First-principles data

Q: What does r2SCAN+rVV10 give for an adsorbed bismuth cluster of 6 atoms on single-layer WS₂ (unreacted with the surface) (remark: this method missed its lab check; the program warned about an electronic state)?
A: The ΔE(upright or heaped − flat-lying) is -2.09 eV.

Task: estimate the r2SCAN+rVV10 result for a 2-atom Fe cluster on hydroxylated monoclinic HfO2(-111), with 2.3 terminal OH and 2.3 bridging OH per nm² (unreacted with the surface) (remark: this method missed its lab check; may include a change of the surface itself).
Answer: ΔE(upright or heaped − flat-lying) 1.05 eV

Q: What does PBEsol give for Re2 cluster on Pt(111) (unreacted with the surface) (remark: the same calculation in r2SCAN+rVV10 missed its lab check)?
A: The ΔE(upright or heaped − flat-lying) is 2.62 eV.

Q: What does PBEsol give for a 3-atom Mg cluster on bare β-Si3N4(0001) (unreacted with the surface) (remark: the same calculation in r2SCAN+rVV10 missed its lab check; an atom lies within the surface; the surface is metastable, as it has a lower form)?
A: The ΔE(upright or heaped − flat-lying) is 0.77 eV.